Calculations on orthorhombic NaCrVO4 (sodium chromium vanadium oxide) (Imma) with r2SCAN yield a magnetic moment of 0.3 μB/atom.
Calculations on Na2HgMoF4 (I4/mmm) with HSE06 yield a largest atomic moment of 1.91 μB and a magnetisation of 0.00 T.